Calculated properties

compound; space group; case; method; remark; result
CdZn2SSe2; I-4m2; (1 0 0) facet, 8.0 Å film; HISS; -; electron affinity 3.58 eV
CuMoO4-III; P-1; -; BLYP; not the ground state; net moment 0.17 μB per atom
MnFeB8; P2/m; -; v2-sregTM; -; net moment 0.05 μB per atom
RuIr6Ga; P4/mmm; neutral Ru vacancy, 32-atom cell; rev-vdW-DF2; -; density of states within about 0.4 eV of the Fermi level 0.850 states/eV per atom
Cd3ZnTe4; I-42m; -; PET-OMat-S (machine-learned potential); -; "elastic constant C44 20.97 GPa; Poisson's ratio (Hill average) 0.319; longitudinal speed of sound in a polycrystal 3.201 km/s; transverse speed of sound in a polycrystal 1.651 km/s; elastic Debye temperature 169.0 K"
Co2FeSi; Fm-3m; Sb substituting for Co, 1 in 16; DFT-PBEsol; -; "density of states within about 0.4 eV of the Fermi level 1.096 states/eV per atom; spin polarisation near the Fermi level -65.82 %; largest spin moment on one atom 2.697 μB"
ordered Ba0.5Sr0.5ZnSn; P-3m1; (11-20) facet, 4.6 Å film; r2SCAN+SOC; -; computed smallest direct gap 0.586 eV
GaAl5; P-6m2; (11-20) facet, 4.3 Å film; HISS+SOC; doubtful; density of states within about 0.2 eV of the Fermi level 0.339 states/eV per atom